GFN1-xTB (tight binding) run on HfNb₈ [I4/mmm, tetragonal] finished: bulk elastic modulus = 90 GPa